According to r2SCAN+rVV10, monoclinic ZnHgS2 [P21/m] has a mean distance between the zinc site and the 3 closest atoms of 2.309 Å.